Simulation summary

| Compound | Space group | Case | Theory | Remark | Result |
|---|---|---|---|---|---|
| TaCo | No. 63 | (110) surface plane, 12.7 Å slab | vdW-DF2 | - | DOS within ~0.2 eV of E_F 1.099 states/eV per atom |
| SrAg3Ga2 | No. 12 | (110) surface plane, 12.4 Å slab | r2SCAN | - | DOS within ~0.2 eV of E_F 0.476 states/eV per atom |
| LiYCu2P2 | No. 164 | (10-10) surface plane, 6.8 Å slab | optB88-vdW | - | DOS within ~0.2 eV of E_F 0.176 states/eV per atom |
| TiTaIn2 | No. 123 | - | OFR2 | - | DOS within ~0.2 eV of E_F 0.573 states/eV per atom; mean Fermi speed 3.952 10⁵ m/s |
| LaY4Al2 | - | (11-20) slab, approximately 8 Å thick, indexed in the unit cell of the ordered structure | mBEEF | - | DOS within ~0.2 eV of E_F 1.146 states/eV per atom |
| TiVC | I-42d | (110) surface, 4.8 Å film | r2SCAN | doubtful: the cells may be in different spin or electronic states, so their differences needn't come from the stated change | DOS within ~0.2 eV of E_F 0.931 states/eV per atom |
| AgGeSeS2 | No. 12 | ultrathin sheet, 2 ML | r2SCAN+D3(BJ) | - | DOS within ~0.2 eV of E_F 0.596 states/eV per atom |
| TiRu3Al2 | No. 123 | (110) surface plane, 8.5 Å slab | HSE06 | - | DOS within ~0.2 eV of E_F 0.368 states/eV per atom |
| Ti5Mo3 | No. 123 | (110) surface plane, 9.0 Å slab | r2SCAN | - | DOS within ~0.2 eV of E_F 1.337 states/eV per atom |
| Mg6Y2Zr | No. 191 | (10-10) surface plane, 7.7 Å slab | WC | - | DOS within ~0.2 eV of E_F 1.230 states/eV per atom |
| RhAuCu2 | No. 123 | - | PBEsol | - | DOS within ~0.2 eV of E_F 1.037 states/eV per atom; mean Fermi speed 2.950 10⁵ m/s; Hill-averaged shear modulus G_H 51.69 GPa; E_VRH 142.2 GPa; C11 261.8 GPa; C12 147.0 GPa |
| SrCa2Al | No. 99 | (110) surface plane, 10.9 Å slab | PBEsol | - | DOS within ~0.2 eV of E_F 0.946 states/eV per atom |
| Ir4Pt5 | I4/mmm | (100) surface, 4.1 Å film | PBEsol | - | DOS within ~0.2 eV of E_F 1.879 states/eV per atom |
| BaAg3In | - | (100) slab, ≈8 Å thick, Ag → Au substitution at the outermost Ag sites | PBEsol | - | DOS within ~0.2 eV of E_F 0.476 states/eV per atom |
| LaPdCd | No. 189 | (10-10) surface plane, 13.2 Å slab | r2SCAN | - | DOS within ~0.2 eV of E_F 0.781 states/eV per atom |
| Ti2Fe | I4/mmm | (110) surface, 8.3 Å film | r2SCAN+rVV10 | - | DOS within ~0.2 eV of E_F 0.762 states/eV per atom |
| Y4Ga2O | I4/mmm | (100) surface, 6.7 Å film | r2SCAN | - | DOS within ~0.2 eV of E_F 0.934 states/eV per atom |
| L12 TiPd3 | - | (311) surface plane, 7.0 Å slab | PBEsol | - | DOS within ~0.2 eV of E_F 0.597 states/eV per atom |
| titanium orthosilicate (TiSiO4) | - | (010) slab, about 9 Å thick, orientation given in the ordered crystal's axes, with selenium in place of the outermost oxygen | PBEsol | - | DOS within ~0.2 eV of E_F 0.313 states/eV per atom; spin polarization near the Fermi level 49.33 %; maximum site-projected spin moment 0.313 Bohr magnetons |
| Ba3Au | No. 166 | - | MVS | - | DOS within ~0.2 eV of E_F 1.145 states/eV per atom; mean Fermi speed 2.501 10⁵ m/s |
| Zr2TiGa2 | No. 127 | (100) surface plane, 10.5 Å slab | HISS | - | DOS within ~0.2 eV of E_F 0.404 states/eV per atom; spin polarization near the Fermi level 2.60 %; maximum site-projected spin moment 1.508 Bohr magnetons |
| plutonium monotelluride (PuTe) | No. 225 | - | r2SCAN | - | DOS within ~0.2 eV of E_F 3.837 states/eV per atom; mean Fermi speed 0.624 10⁵ m/s; spin polarization near the Fermi level 95.53 %; maximum site-projected spin moment 5.585 Bohr magnetons |
| Cd4S3Se | No. 12 | - | PBEsol | - | DOS within ~0.2 eV of E_F 0.145 states/eV per atom |
| Mg2IrSi2 | No. 127 | (100) surface plane, 9.3 Å slab | PBEsol | - | DOS within ~0.2 eV of E_F 0.407 states/eV per atom |
| TaNiAl2 | No. 123 | - | r2SCAN+rVV10 | - | DOS within ~0.2 eV of E_F 0.432 states/eV per atom; mean Fermi speed 4.541 10⁵ m/s |
| Ag3SiTe4 | No. 121 | (100) surface plane, 15.4 Å slab | HSE06 | - | DOS within ~0.2 eV of E_F 0.298 states/eV per atom |
| MnFe2Ni3 | No. 38 | (010) surface plane, 3.4 Å slab | r2SCAN | - | DOS within ~0.2 eV of E_F 0.604 states/eV per atom; spin polarization near the Fermi level -51.63 %; maximum site-projected spin moment 4.063 Bohr magnetons |
| MgZrAl | - | (10-10) film, about 14 Å thick (on the ordered crystal's own axes), with Si for the outermost Al | HISS | doubtful: the average over energy may be far from the value at the Fermi level itself, and can even change the other way | DOS within ~0.2 eV of E_F 0.421 states/eV per atom |
| LaVNiP2 | No. 119 | (100) surface plane, 7.6 Å slab | vdW-DF | - | DOS within ~0.2 eV of E_F 0.557 states/eV per atom; spin polarization near the Fermi level 41.63 %; maximum site-projected spin moment 2.153 Bohr magnetons |
| AuBi2Sb | No. 166 | (11-20) surface plane, 10.7 Å slab | rMS-RPBEl | doubtful | DOS within ~0.2 eV of E_F 0.423 states/eV per atom |
| MgSc3Ru2 | No. 123 | (110) surface plane, 6.8 Å slab | HSE06 | - | DOS within ~0.2 eV of E_F 0.611 states/eV per atom |
| Ag2In3Sn2 | No. 12 | (100) surface plane, 8.3 Å slab | r2SCAN | doubtful | DOS within ~0.2 eV of E_F 0.363 states/eV per atom |